When La4Os12Ir3As49 (R-3, rhombohedral) is calculated with PBEsol, the net magnetic moment μ is 0.00 μ_B/atom.
When Ti3Au2ZnGa6 (P4/mmm) is calculated with r²SCAN+rVV10, the net magnetic moment μ is 0.00 μ_B/atom.
We ran r2SCAN on Y4WN4 (P4/nmm, tetragonal) and found that its net magnetic moment μ is 0.00 μ_B/atom.
When NaHf12Ru10Bi4 (P4/mmm) is calculated with r2SCAN, the net magnetic moment μ is 0.00 μ_B/atom.
When Zr2CBi2 (P63/mmc, hexagonal) is calculated with r2SCAN, the net magnetic moment μ is 0.00 μ_B/atom.
When NiZr19Br19 (R-3, rhombohedral) is calculated with r²SCAN+rVV10, the net magnetic moment μ is 0.00 μ_B/atom.
We ran r²SCAN+rVV10 on CuAlSi2As4 (P-42m, tetragonal) and found that its net magnetic moment μ is 0.00 μ_B/atom.
When NiIrSi2 (Pmn21) is calculated with r2SCAN, the net magnetic moment μ is 0.00 μ_B/atom.
We ran r2SCAN on Ni5Au4Ga6 (I4/mmm, tetragonal) and found that its net magnetic moment μ is 0.00 μ_B/atom.
We ran r²SCAN+U on FeAsO4 (iron(III) arsenate) (Pnma, orthorhombic) and found that its net magnetic moment μ is 0.00 μ_B/atom.
When IrSnAs (Pmn21, orthorhombic) is calculated with r²SCAN+rVV10, the net magnetic moment μ is 0.00 μ_B/atom.
We ran r²SCAN+rVV10 on Y5Ru2Rh2 (I4/mmm, tetragonal) and found that its net magnetic moment μ is 0.00 μ_B/atom.
We ran r2SCAN on AgSbSiO5 (C2/c) and found that its net magnetic moment μ is 0.00 μ_B/atom.
We ran r2SCAN on CaReO4 (Cmcm, orthorhombic) and found that its net magnetic moment μ is 0.00 μ_B/atom.
We ran HSE06 on Heusler Cu2TiIn (Fm-3m, cubic) and found that its net magnetic moment μ is 0.04 μ_B/atom.
We ran r2SCAN on ZnIn(PO4)(SO4) (I-4m2, tetragonal) and found that its net magnetic moment μ is 0.00 μ_B/atom.
When Y4MgAs4Te (I4/mmm) is calculated with r2SCAN, the net magnetic moment μ is 0.00 μ_B/atom.
We ran r2SCAN on Nb4AlC2 (P63/mmc) and found that its net magnetic moment μ is 0.00 μ_B/atom.
We ran HSE06 on CuMg4O5 (Pnnm) and found that its net magnetic moment μ is 0.00 μ_B/atom.
When Bi3SeS3 (P21/m, monoclinic) is calculated with r²SCAN+rVV10, the net magnetic moment μ is 0.00 μ_B/atom.
We ran r2SCAN on Ti2FeZn2 (I4/mmm) and found that its net magnetic moment μ is 0.00 μ_B/atom.
We ran HSE06 on PbO (I41/a) and found that its net magnetic moment μ is 0.00 μ_B/atom.
When Mg3As2 (C2/m) is calculated with r²SCAN+rVV10, the net magnetic moment μ is 0.00 μ_B/atom.
When Sc2Ge2Te5 (P-3m1, trigonal) is calculated with r²SCAN+rVV10, the net magnetic moment μ is 0.00 μ_B/atom.